Computed values

RPBE gives diffusion of the interstitial C along the Σ5 (210)[001] symmetric tilt grain boundary in CsCl-type NiAl (remark: not checked against measurements) a segregation energy from the same defect in bulk NiAl (negative if bound) of -1.57 eV.